Calculated properties

At the r2SCAN+rVV10 level, a Cl atom (in Cl2Ti; bonded to Ti, and to 2 Zn of the surface) of the adsorbed product of the step TiCl3* → TiCl2* + Cl* (earlier: TiCl4 dissociates at its bond to Cl) on clean (10-10) surface of wurtzite ZnO (surface coverage 0.75 nm⁻²) (remark: the product may have lower forms) shows a d(Cl–Ti) of 2.87 Å, a length of the shortest bond from chlorine to surface zinc of 2.29 Å, a longest adsorbate–surface Cl–Zn bond of 2.48 Å and a height relative to the topmost heavy atom of the surface before adsorption of 2.0 Å. At the hybrid DFT (HSE06) level, the bismuth-hydrogen pair (Bi_Ge–H_i) in germanium (exp. lattice, q = 0, C3v) (remark: the cell may be too small) shows a H–Ge bond length at the defect (64-site supercell, single k-point) of 1.585 Å. According to r2SCAN+rVV10, the reaction O-H* + ZrBr4 → O-ZrBr3* + HBr (first ligand exchange) on hydroxylated monoclinic-phase ZrO2 (-111), bridging OH site density 4.5 per nm² (surface cell area 1.33 nm²) (remark: not checked against measurements) has an E_ads before reaction (negative = bound) of -3.12 eV, an energy of reaction between isolated reactants and isolated products of -1.94 eV, an energy of the adsorbed products relative to the separated reactants, before desorption of -2.66 eV and a desorption energy of the gaseous product of 0.73 eV. According to HSE06 on r2SCAN geometries, an O atom (bonded to 1 Ga and 2 Zn; 3.71 Å from the defect) at an O vacancy (charge +2; the missing O was bonded to 3 In and 1 Ga; nearest metals In at 2.2 Å, In at 2.3 Å, Ga at 2.4 Å, In at 2.5 Å and In at 3.3 Å) in amorphous In-Ga-Zn oxide (In:Ga:Zn = 2:1:1) (remark: such values missed their lab check; a learned potential made the glass) has an electric quadrupole coupling constant C_Q of the O-17 nucleus of 5.64 MHz. According to DFT (r2SCAN), interstitial H in amorphous In-Ti-O with an In/Ti atomic ratio of 5/1 (155-atom supercell, sample 3, EF at the CBM, referenced to ½H2) (remark: a learned potential made the glass; not checked against measurements) has a formation energy E^f[X^q] of the lowest-energy site, q = +1 of -1.09 eV, a minimum E_form over sites (q = -1, non-hydride structures omitted at q = -1) of 0.80 eV and a formation energy E_f at the most favorable site for OH with two neighboring trapped electrons at charge -1 of 0.11 eV. At the ωB97M-V//r2SCAN+rVV10 level, the reaction Ni(CO)4 → Ni(CO)3* + CO (neutral ligand's displacement) on α-cristobalite SiO2(101) with 4.9 single Si-OH groups per nm² (surface cell area 1.63 nm²) (remark: not checked against measurements) shows a forward reaction barrier from the adsorbed state of 0.98 eV, a ΔE‡ measured from the infinitely separated reactants of 0.48 eV, a barrier for the back reaction of the adsorbed products of 0.04 eV and an energetic span δE, max(Ej − Ei) with state j after state i, desorption included of 1.10 eV. At the hybrid DFT (HSE06) level, F on O's site next to Sn on Hf's site in monoclinic HfO2 (P21/c) (charge 0, spin 1/2, on the O site with 3 Hf at a mean 2.08 Å, about C1 symmetry, nucleus: O with 2 Hf at 2.01 to 2.10 Å and 1 Sn at 2.05 Å, 2.05 Å from the atom with the most spin) (remark: this charge is never the stable one) shows a ¹⁷O HFC principal value Aii (lowest in magnitude) of -60.1 MHz, a ¹⁷O HFC principal value Aii (second largest in magnitude) of -60.3 MHz, a principal component of A(¹⁷O) with the largest absolute value of -94.5 MHz and a core-polarization contribution to the ¹⁷O isotropic hyperfine coupling constant of 8.45 MHz. At the binary-encounter-Bethe (BEB) theory on G0W0 levels//ωB97X-D3(BJ) level, gaseous B2H6 (name: diborane) (remark: this method missed its lab check) shows a peak electron-impact TICS of 6.17 Å². According to r2SCAN+rVV10, S_O near the amorphous HfO2/MoS2 monolayer heterointerface (1.4 Å from interface 2 in a-HfO2, coordinated by 3 Hf) (remark: one site in one model; a nearby site is lower; a lower state of another sort isn't counted; includes a wider rearrangement of the stack; not converged with the cell's size; an unsure charge correction; its depth differs with its charge; the same calculation in HSE06 missed its lab check) has a U_eff = E(q+1) + E(q−1) − 2E(q) at q = +4 of 1.34 eV. At the PBEsol on r2SCAN geometries level, vacancy-assisted indium migration in iridium monosilicide (Pnma, No. 62) (substitutional on the Si site, paired with a Si vacancy, b < a < c setting) (remark: not checked against measurements; an upper bound; activation energies built on it missed their lab check) shows an energy barrier for migration parallel to [010] of 1.53 eV, an upper bound on the migration barrier within the (001) plane of 2.61 eV, an upper-bound activation energy for migration in three dimensions of 2.66 eV and an energy of the highest solute–vacancy exchange transition state above the lowest-energy solute–vacancy pair of 0.62 eV. According to r2SCAN+rVV10, a single Al adatom on monolayer WS2 under 3% of biaxial tension (remark: the program warned about an electronic state; may depend on the cell and k-mesh) has a nearest-neighbor S distance at the saddle point of the minimum-barrier hop of 2.57 Å, a transition-state height above the clean surface's topmost atom, for the lowest-barrier hop of 1.92 Å, a net Bader charge at the saddle point of the lowest-energy hopping path of 0.93 e and an absolute Hirshfeld spin moment of the adatom at the saddle point of the easiest hop of 0.00 Bohr magnetons. According to r2SCAN+rVV10, an unsupported ultrathin film of alpha-phase Al2O3 (corundum, R-3c) consisting of 8 cation layers parallel to (01-12) (indices referred to a 4.8 × 4.8 × 13.0 Å cell, 1 × (2 N substituting for 3 O) per 24 Å² surface cell on each side) (remark: not checked against measurements; the k-mesh can miss a band edge) has a bulk-referenced electron affinity (average of the two surfaces) of 0.27 eV. According to DFT-PBEsol, the band of the bend of GeH bonded to three Ge (2 modes per cell) at the reacting site after the step AsH3(g) → AsH2* + H* (at the two atoms of one dimer (bare Ge and bare Ge)) on clean Si(001)-2×1, with its top two layers of Ge (2.4 nm² supercell) (remark: not checked against measurements; the product may have lower forms; rough, from few k-points) has an IR intensity per cell summed over both in-plane directions of 920 km/mol. At the LAK on r2SCAN geometries level, a Ga atom (bonded to 5 O; to 4 O without the defect; 2.29 Å from the defect) (the higher in coupling of 2 such) at interstitial H (charge -1; as a hydroxyl; nearest metals Ga at 2.3 Å, Ga at 2.3 Å, Zn at 3.0 Å, Ga at 3.0 Å and Ga at 3.1 Å) in non-crystalline Ga-Zn oxide of metal composition Ga:Zn = 5:1 (remark: such values missed their lab check; a learned potential made the glass; the structure isn't a minimum in HSE06; metals trap two of the electrons) shows a ⁷¹Ga C_Q of 19.1 MHz. According to harmonic transition-state theory on r2SCAN+rVV10//rev-vdW-DF2, O3(a) → O2(a) + O(a) on the Ru(10-15) surface with a preadsorbed oxygen density of 8.9 atoms/nm² (1.35 nm² surface supercell) (remark: the same calculation in rev-vdW-DF2 missed its lab check on clean surfaces' barriers; an adsorbed state may be short-lived; it may split as it lands; the layer rearranges into a higher form than its reference, and a lower one may exist; the search may have missed a lower arrangement of the layer; the barrier may be far too high, as the top wasn't joined to the reactant; no saddle, as the path falls straight to the products) has a log10(k1/s⁻¹), forward step, T = 200 °C of 8.8, a log10(k1/s⁻¹), forward step, T = 300 °C of 9.6 and a log10(k1/s⁻¹), forward step, T = 400 °C of 10.1. According to rev-vdW-DF2, the band of the Ga-N stretch of N bonded to three Ga and Hf (mixed with the symmetric Hf-N stretch of N bonded to three Ga and Hf; the higher in wavenumber of 2 such; one mode per cell) at the reacting site after the step HfCl4 → HfCl3* + Cl* on clean GaN(10-10) (1.0 nm² supercell) (remark: not checked against measurements; the product may have lower forms) has an infrared intensity I⊥ (per cell, field perpendicular to the surface plane) of 28 km/mol.